First-principles data

Tetrakis(dimethylamido)hafnium adsorbed on a full inhibitor layer of phenylphosphonic acid (bound by PhPO3H2 + OH* → PC6H5O3* + H* + H2O; 3.3 per nm²) on amorphous HfO₂ with 6.7 OH/nm² (1.19 nm² surface unit cell) was studied in transition-state theory on optB88-vdW//r2SCAN+rVV10 (remark: not checked against measurements; one patch of a glass that a learned potential made; with estimated vibrations), where its Arrhenius desorption activation energy of the intact molecule at 250 °C equals 1.18 eV, its log10 k_des (k_des in s⁻¹) for desorption of the intact molecule at 150 °C equals 5.0, its log10 k_des (k_des in s⁻¹) for desorption of the intact molecule at 250 °C equals 7.7 and its log10 k_des (k_des in s⁻¹) for desorption of the intact molecule at 350 °C equals 9.6.
Trichloro(cyclopentadienyl)hafnium adsorbed on a full inhibitor layer of aniline (bound by aniline → C6H6N* + ½ H2; 2.7 per nm²), less one molecule per cell, on bare W(110) (1.48 nm² cell) was studied in transition-state theory on r2SCAN+rVV10 (remark: not checked against measurements; with estimated vibrations), where its Arrhenius desorption activation energy of the intact molecule at 250 °C equals 1.76 eV, its log10 of the pre-exponential factor for molecular desorption in s⁻¹ at 250 °C equals 18.7, its log10 k_des (k_des in s⁻¹) for desorption of the intact molecule at 150 °C equals -2.4, its log10 k_des (k_des in s⁻¹) for desorption of the intact molecule at 250 °C equals 1.7 and its log10 k_des (k_des in s⁻¹) for desorption of the intact molecule at 350 °C equals 4.4.
Within optB88-vdW//r2SCAN+rVV10, the reaction Ru(tmm)(CO)3 → Ru(tmm)(CO)2* + CO* (Ru(tmm)(CO)3 = tricarbonyl(trimethylenemethane)ruthenium) at a full inhibitor layer of pentanenitrile (bound by BuCN → C5H8N* + ½ H2; 2.8 per nm²) on bare TiN(100) (1.78 nm² cell) (remark: not checked against measurements; from a constrained structure, not a true saddle; its electronic state is in doubt) is found to have a barrier height measured from the adsorbed state of 1.42 eV.
Within transition-state theory on rev-vdW-DF2//r2SCAN+rVV10, the reaction [C2F3O2]* + HfCl4 → Cl* + [C2F3O2]HfCl3* at a full inhibitor layer of CF3COOH (bound by CF3COOH → C2O2F3* + ½ H2; 6.3 per nm²), less one molecule per cell, on pristine Ru(0001) (cell footprint 1.57 nm², gas pressure set to 10 Pa) (remark: not checked against measurements; from a constrained structure, not a true saddle; the top may be a constrained point on the way into the layer; with estimated vibrations) is found to have a log10 of the first-order rate constant for reaction of the adsorbed species, in s⁻¹, at 250 °C of 0.3.
Within transition-state theory on rev-vdW-DF2//r2SCAN+rVV10, the reaction O-[C10H23Si]* + MoO2Cl2 → O-MoOCl2(O[C10H23Si])* at a full inhibitor layer of (dimethylamino)dimethyl(octyl)silane (bound by SiMe2(nOct)(NMe2) + H* → SiC10H23* + C2H7N; 2.8 per nm²) on amorphous SiO2 with 4.1 OH per nm² (1.45 nm² cell, gas at 10 Pa) (remark: not checked against measurements; an unconfirmed saddle; one patch of a glass that a learned potential made; the product can fall back, so it assumes a further step that takes 1 s; the slab has a lower form; with estimated vibrations) is found to have a base-10 logarithm of the per-site net rate in s⁻¹ at 250 °C, assuming no competing reactions of -16.6, a base-10 logarithm of the per-site net rate in s⁻¹ at 400 °C, assuming no competing reactions of -14.5 and a base-10 logarithm of the per-site net rate in s⁻¹ at 550 °C, assuming no competing reactions of -14.3.